Simulation summary

Q: What does PBEsol give for AlSb (biaxial ε∥ = +1%, (001) plane)?
A: The polycrystalline longitudinal sound velocity is 4.644 km s⁻¹, the polycrystalline transverse sound velocity is 2.631 km s⁻¹ and the Debye temperature ΘD from the average sound velocity is 282.1 K.
Measurements on unstrained AlSb (F-43m) find a longitudinal speed of sound of 4.85 km/s (298 K), a transverse speed of sound of 2.84 km/s and a Debye temperature of 292 K.

Q: What does PBEsol give for InP (-2% axial strain in the [111] direction)?
A: The polycrystalline longitudinal sound velocity is 4.840 km s⁻¹, the polycrystalline transverse sound velocity is 2.584 km s⁻¹ and the Debye temperature ΘD from the average sound velocity is 293.6 K.
Experimentally, unstrained InP (F-43m) has a transverse speed of sound of 3.08 km/s and a Debye temperature of 321 K. Experimentally, unstrained InP (zincblende, F-43m) has a longitudinal speed of sound of 5.13 km/s (300 K).